DFT results

Crystal, Symmetry, Case, Functional, Remark, Result
monoclinic SrBOF3, "P2_1/c, monoclinic", -, hybrid DFT (HSE06), -, optical dielectric constant 2.26; refractive index 1.50; n_max − n_min 0.020; sub-bandgap reflectance 0.041; electronic polarisability 4.90 Å³ per formula unit
Lu2Cu2O5, Pna21, -, DFT (r2SCAN), -, "square root of the a-axis mean-square displacement of O at 298 K 0.074 angstrom; RMS atomic displacement (O, b axis, 298 K) 0.084 angstrom; r.m.s. amplitude of thermal vibration of O along the c-axis at T = 298 K 0.075 angstrom"
triclinic C8H20Br2CoO6, "P-1, triclinic", -, r²SCAN+rVV10, -, ω_max 3448 1/cm; highest zone-center longitudinal optical phonon frequency 3448 1/cm; phonon band center 1190 1/cm; θD (from mean phonon frequency) 2284 K; maximum phonon gap width Δω_max 1329 1/cm; vibrational energy at 0 K 221.4 meV/atom
orthorhombic AlSrON, "Pca2_1, orthorhombic", -, DFT (r2SCAN), -, Sr-projected mean phonon frequency 132 1/cm; Al-projected mean phonon frequency 448 1/cm; O-projected mean phonon frequency 349 1/cm; N-projected mean phonon frequency 574 1/cm
tetragonal Sn2RuNiTa2, "I-42d, tetragonal", at T = 300 K, DFT (r2SCAN), -, 100 × F_cubic/F_harmonic at classical thermal displacements 12; Γ_4ph as a percentage of Γ_total for heat-carrying phonons 2; percentage contribution of tunneling to thermal conductivity 2
monoclinic SnTiSr2O6, "C2/m, monoclinic", electrons in the conduction band, r²SCAN + spin-orbit coupling, -, S at carrier concentration 1e+18 cm⁻³ and T = 900 K -888 μV/K; S at carrier concentration 1e+19 cm⁻³ and T = 900 K -690 μV/K; S at carrier concentration 1e+20 cm⁻³ and T = 900 K -492 μV/K; S at carrier concentration 1e+21 cm⁻³ and T = 900 K -296 μV/K
cubic IrBaNaH6, "F-43m, cubic", valence-band holes, HSE06 + spin-orbit coupling, "The holes are so heavy that they may hop rather than move in bands, which the calculation assumes", S at carrier concentration 1e+18 cm⁻³ and T = 600 K 830 μV/K; S at carrier concentration 1e+19 cm⁻³ and T = 600 K 632 μV/K; S at carrier concentration 1e+20 cm⁻³ and T = 600 K 433 μV/K; S at carrier concentration 1e+21 cm⁻³ and T = 600 K 231 μV/K
cubic GaIrTiMg, "F-43m, cubic", -, DFT (r2SCAN), signs depend on the cell's orientation, d14 -5.1 pC/N